Crystal	Symmetry	Case	Method	Remark	Result	measured
RbBiTe2	No. 166	-	LDA	-	heat of formation -0.6 eV/atom	-
Ni2Ag2Zn	No. 139	-	PET-OMat-S (machine-learned potential)	-	bulk modulus K 122 GPa	-
CuHg2InS4	Cm	on the lattice of CuHg2InSe4	HISS	doubtful: this method may have relaxed the cell to another structure than the given one	calculated lowest direct bandgap 0.964 eV	-
AuGaS2	No. 166	-	HSE	-	calculated electronic band gap 1.5 eV	-
Pd2AuGaSn	No. 156	-	r2SCAN-L	-	heat of formation -0.3 eV/atom	-
CaMn2Sn2	I4/mmm	-	LDA	-	volume 21 Å3/atom	-
LiCuInGaTe4	No. 82	-	GAM	-	heat of formation -0.4 eV/atom	-
Pd2Ag2Al	I4/mmm	-	WC	without LO-TO splitting	highest Γ-point phonon frequency 328 1/cm	-
Hf6CNO	P312	-	GGA-PBEsol	without LO-TO splitting	highest Γ-point phonon frequency 615 1/cm	-
CsRbLi2Hg2Se4	Cmm2	-	HSE	doubtful	reciprocal of the direction-averaged inverse hole effective mass 1.333 m0	-
In5B2Sb3As4	No. 160	-	PET-OMAD-S (machine-learned potential)	-	volume 26 Å3/atom	-
niobium monotelluride	No. 194	-	LDA	-	electronic density of states near the Fermi level (within about 0.2 eV) 0.739 states/eV per atom; mean Fermi velocity ⟨vF⟩ 4.578 10⁵ m/s	-
ordered ZnSe0.5Te0.5	No. 156	-	HSE	-	calculated lowest direct bandgap 1.447 eV; reciprocal of the direction-averaged inverse hole effective mass 0.325 m0	ZnSe0.5Te0.5 (alloy, F-43m): band gap = 2.12 eV
Ca2ThS4	Cmmm	-	r²SCAN	-	lattice constant a 8.029 Å; lattice parameter b 11.59 Å; lattice constant c 4.140 Å; D_calc 3.797 g/cm3; mean distance to the closest neighbouring atom 2.812 Å	-
Zr4RhGe	No. 97	-	PET-OMAD-S (machine-learned potential)	without LO-TO splitting	highest Γ-point phonon frequency 236 1/cm	-
Ga3AlN3P	No. 160	+2% biaxial strain in the (0001) plane, other dimensions held	MACE-MPA-0 (machine-learned potential)	-	strain energy 8.720 meV/atom; avg. in-plane stress (+ = tension) 4.976 GPa	-
NiPt4Al5	P4/mmm	-	PET-OMat-S (machine-learned potential)	-	volume 14 Å3/atom	-
V2MoCr	No. 216	-1.5% biaxial strain in the (001) plane	LDA	-	electronic density of states near the Fermi level (within about 0.2 eV) 0.768 states/eV per atom; mean Fermi velocity ⟨vF⟩ 5.483 10⁵ m/s; strain energy 8.786 meV/atom; avg. in-plane stress (+ = tension) -7.310 GPa	-
Cs2NaZnF6	No. 225	-	vdW-DF-C09	without LO-TO splitting	highest Γ-point phonon frequency 374 1/cm	-
Ta3NbN4	P-6m2	-	r²SCAN	-	heat of formation -1.3 eV/atom	-
TiNb2N	P4/nmm	on the lattice of HfNb2N	WC	-	electronic density of states near the Fermi level (within about 0.2 eV) 0.745 states/eV per atom	-
BaPdAgSnGe	No. 44	-	optB86b-vdW	-	electronic density of states near the Fermi level (within about 0.2 eV) 0.544 states/eV per atom	-
Ga3P2As	No. 44	on the lattice of Al3P2As	HSE	doubtful: the k-points may have missed a band edge, or a crossing of bands	calculated electronic band gap 2.2 eV	-
BaMgGa3	No. 22	-	r²SCAN	-	lattice constant a 6.413 Å; lattice parameter b 6.415 Å; lattice constant c 11.51 Å; D_calc 5.204 g/cm3; mean distance to the closest neighbouring atom 2.848 Å; mean interatomic distance between magnesium and its 4 nearest neighbouring atoms 2.752 Å	-